{"formula": "bilayer of GaSe-type Ga2SSe (Se-Ga-Ga-S from the bottom) on GaSe in AbbA AccA stacking", "case": "sites lettered from the bottom, anions in capitals, strained to a common lattice", "xc": "rev-vdW-DF2", "remark": "not checked against measurements", "out-of-plane potential difference (top minus bottom, in vacuum) [mV]": -266.1}
{"formula": "SnS₂-supported ZrSSe layer (S-Zr-Se upward) in AbC AcB registry", "case": "sites lettered from the bottom, anions in capitals, strained to a common lattice", "xc": "optB86b-vdW", "remark": "not checked against measurements", "out-of-plane potential difference (top minus bottom, in vacuum) [mV]": 33.4, "rigid-layer shear mode frequency [1/cm]": 14.4, "layer-breathing mode (LBM) frequency for rigid layers [1/cm]": 33.1}